DFT results

- Ni5Ga4Al in P4/mmm, #123, (101) facet, 8.5 Å thick film: vdW-DF2 workfunction 4.97 eV
- Au2Ag3, (0001) film, about 12 Å thick ({111} on the underlying cubic axes), with Pd for the outermost Ag: DFT-HSE06 (remark: doubtful) workfunction 5.19 eV
- Ca3Zn in Pnma, #62, (010) facet, 5.0 Å thick film: r2SCAN+rVV10 workfunction 2.59 eV
- Ca6GaAl in I4/mmm, #139, (100) facet, 13.1 Å thick film: vdW-DF-cx workfunction 2.11 eV
- LaIrAl3 in I4mm, #107, (100) facet, 6.4 Å thick film: DFT-HSE06 workfunction 3.76 eV
- MgIrZn2 in I4/mmm, #139, (100) facet, 7.6 Å thick film: MS-PBEl workfunction 4.07 eV
- Ti6Ta2Mo in P-3, #147, (11-20) facet, 15.7 Å thick film: DFT-r2SCAN workfunction 3.49 eV
- YRh2B2C, slab model of the (100) surface, thickness of about 8 Å, with substitution of the outermost Rh by Ir: SG4 workfunction 4.55 eV
- MoPtPd, slab model of the (110) surface, around 11 Å in thickness, indices relative to the ordered structure's axes: DFT (LDA) workfunction 5.23 eV
- La2Pt6Zn in P-3m1, #164, (0001) facet, 12.1 Å thick film: BEEF-vdW (remark: doubtful) workfunction 5.02 eV
- Ta2V2CN3 in P3m1, #156, (11-20) facet, 4.7 Å thick film: DFT-HSE06 workfunction 3.76 eV
- TiAg4 in I4/m, #87, (100) facet, 6.4 Å thick film: DFT-HSE06 workfunction 4.24 eV
- NbNiAl2 in I-4m2, #119, (100) facet, 3.8 Å thick film: DFT-HSE06 (remark: doubtful) workfunction 3.93 eV
- HfTiZnGa in I-4m2, #119, (100) facet, 6.2 Å thick film: DFT (LDA) workfunction 4.14 eV
- ScNb2Si2 in P4/mbm, #127, (100) facet, 17.1 Å thick film: r2SCAN+D3(BJ)-ATM workfunction 3.86 eV
- V2Mo3Cr4 in P-3m1, #164, (10-10) facet, 14.5 Å thick film: HSEsol workfunction 4.17 eV
- Cr4GeC2As in P-6m2, #187, (11-20) facet, 5.9 Å thick film: DFT-PBEsol workfunction 4.59 eV
- Y2PdGe in Amm2, (010) surface, 7.7 Å film: WC workfunction 2.74 eV
- FeCoNi3 in Cmcm, #63, (001) facet, 6.9 Å thick film: BEEF-vdW workfunction 4.83 eV
- Zr2CoSi2 in C2/m, #12, (001) facet, 8.2 Å thick film: DFT-r2SCAN workfunction 3.30 eV
- HfAuAg in P4/nmm, #129, (100) facet, 8.6 Å thick film: DFT-r2SCAN workfunction 3.69 eV
- Ca8Ga2Si in C2/m, (110) surface, 9.9 Å film: WC workfunction 2.77 eV
- WMoTe4, Ta substituting for W in a sheet, 1 in 6: vdW-DF3-opt2 workfunction 5.16 eV
- Co3NiSiGe in Pmn21, (100) surface, 5.5 Å film: DFT-PBEsol workfunction 4.92 eV
- PdAu3Sn6 in P21/c, #14, (001) facet, 14.4 Å thick film: DFT-HSE06 (remark: doubtful: the cells may differ in a second way, such as a distortion that only some of them made, so their differences needn't come from the stated change) workfunction 4.17 eV
- CrGeO4 in I41md, #109, (110) facet, 8.8 Å thick film: N12 workfunction 6.67 eV
- Hf2ZrTaSe8 in Pm, sheet, 1 layer: vdW-DF-cx workfunction 5.11 eV
- Ti2InN in R-3m, (11-20) surface, 6.1 Å film: DFT-PBEsol workfunction 3.60 eV
- manganese monogermanide in P6/mmm, #191, (10-11) facet, 10.8 Å thick film: DFT (LDA) workfunction 4.25 eV
- RuPdAs in F-43m, (110) surface, 6.1 Å film: GAM workfunction 4.64 eV
- rock salt gallium(II) telluride, (110) facet, 8.2 Å thick film: DFT-PBEsol (remark: doubtful) workfunction 4.65 eV
- Ta4N5, (100) film, about 14 Å thick, with O for the outermost N: optPBE-vdW workfunction 3.41 eV